Within HISS, an unsaturated bond on a Si atom bonded to three other Si atoms, close to the interface of HfSiO4 on Si(001) (0.6 Å into the Si from interface 1, the upper (001) face of Si against HfSiO4, total charge +1, reaction: Si-H → bare Si + H in a nearby bond) (remark: one path at one site in one model; the same calculation in HSE06 missed its lab check) is found to have a transition-state energy relative to the neutral passivated site and a hole at the Si valence-band maximum of 2.19 eV and an E_FS relative to neutral passivated site + hole at Si VBM of 1.10 eV.